Simulation summary

r²SCAN+rVV10 gives a freestanding Hf0.5Zr0.5O2 membrane with (111) faces and 2 cation layers, derived from the polar oIII polymorph (Pca2_1) (polar axis c, Hf and Zr in alternate planes, with 1 × (OH⁻ added on the positive face and H⁺ added on the negative face) per 45 Å² cell) (remark: not checked against measurements) a mean Bader charge of the cations in cation layer 1 from the face the polarization points toward of 2.65 e and a mean Bader charge of the cations in cation layer 2 from the face the polarization points toward of 2.64 e.
r²SCAN+rVV10 predicts that a freestanding HfO2 membrane with (101) faces and 8 cation layers, derived from the polar oIII polymorph (Pca2_1) (polar axis c, with 1 × (O replaced by 2 F) on each face per 36 Å² cell) (remark: not checked against measurements; it may have no barrier to the lower form; only metastable) has a mean Bader charge of the cations in cation layer 1 from the face the polarization points toward of 2.65 e, a mean Bader charge of the cations in cation layer 2 from the face the polarization points toward of 2.65 e, a mean Bader charge of the cations in cation layer 3 from the face the polarization points toward of 2.66 e, a mean Bader charge of the cations in cation layer 4 from the face the polarization points toward of 2.66 e, a mean Bader charge of the cations in cation layer 5 from the face the polarization points toward of 2.66 e and a mean Bader charge of the cations in cation layer 6 from the face the polarization points toward of 2.67 e.
r²SCAN+rVV10 gives a substrate-free ZrO2 film 3 cation layers thick, cut parallel to the (110) plane of the cubic Fm-3m crystal (bare, held to its symmetry) (remark: not checked against measurements; keeps its phase only while its symmetry is held) an average cation Bader charge in cation layer 1 from the surface (averaged over both surfaces) of 2.63 e and an average cation Bader charge in cation layer 2 from the surface (averaged over both surfaces) of 2.70 e.